Mg2Al2S3Te2 (P-3m1) by rVV10 → harmonic average of the effective mass of holes over crystal directions 0.344 mₑ, G_H 20.15 GPa, isotropic Young's modulus in the Voigt–Reuss–Hill (VRH) scheme 51.22 GPa, elastic tensor component C11 85.15 GPa, elastic tensor component C12 30.35 GPa